DFT results

At the Meep, on r2SCAN level, Sr₄Fe₄O₁₁ (Cmmm) (gap: own, wavelength: 365, period: 100, width: 30, height: 150) shows a polarization extinction ratio (PER) of the wire grid at 365 nm of 20.4 dB and a pass-axis transmittance of the wire grid at 365 nm of 65 %.

At the ensemble Monte Carlo (on r2SCAN's valleys corrected by HSE06, with an input set by hand) level, SrGa2S4 (Cccm) (bands: hse06, direction: fastest, kelvin: 300, field: 100, length: 50, height: 0.02) (remark: with an input chosen by hand) shows a longitudinal electron mobility (∥ E, Monte Carlo) of 55 cm²/(V s).

At the r2SCAN level, B2 ScCd shows a formation energy of -0.3 eV atom⁻¹.

At the r2SCAN level, Y₂CuSn₆(131) (Cmmm) shows a workfunction of 4.0 eV.

At the r2SCAN level, YTaC2 (R-3m) shows a bulk modulus K of 221 GPa.

At the AMSET without the carriers' screening of phonons (r2SCAN's bands fitted to HSE06's, with spin-orbit coupling) level, Cd₅TeSe₄ (P3m1) shows a fraction of hole scattering due to polar phonons in the pure crystal at 600 K of 87 %, an AMSET peak σS² along the most favorable axis divided by σS² along the least favorable axis at equal p-type doping and 600 K of 1000, a maximum p-type power factor along the best axis at 600 K from AMSET of 2.9 μW/(cm K²), a p-type conductivity at p = 10¹⁹ cm⁻³ and 600 K (AMSET) of 27 S/cm and a μ_p from AMSET at 600 K and 10¹⁹ holes/cm³ of 17 cm²/(V s).

At the OFR2 level, Fe3Co4Ge (P4/mmm) shows a ρ of 8.76 g cm⁻³ and a density of states at the Fermi energy of 0.55 per eV per atom.

According to r2SCAN, Li₃La₇Fe₂O₁₆ (Cm) has a volume per atom of 13 Å³ per atom.

At the r2SCAN+rVV10 level, Ba₂ZnO₃ (C2/c) shows a calculated electronic band gap of 3.4 eV.

According to Meep, on r2SCAN, MnRh₄Zn₃ (Pmmm) has a polarization extinction ratio (PER) of the wire grid at 365 nm of 28.0 dB and a pass-axis transmittance of the wire grid at 365 nm of 67 %.

At the HSE06 level, Ca₂VO₃ (P3̄m1) shows a calculated electronic band gap of 3.1 eV.

According to ensemble Monte Carlo (on r2SCAN's valleys corrected by HSE06), Zn2Ge2As3P (C2) has an electron drift velocity reduction from E_peak to 2E_peak of 10 %, an electron v_d,max of 0.89 10⁷ cm/s, a field required for 90% of maximum electron velocity of 10 kV/cm, a longitudinal electron mobility (∥ E, Monte Carlo) of 2000 cm²/(V s), a mean electron energy ⟨E⟩ (F = 100 kV/cm) of 0.297 eV and an average electron transit velocity for the first 50 nm traveled in a 100 kV/cm field of 1.08 10⁷ cm/s.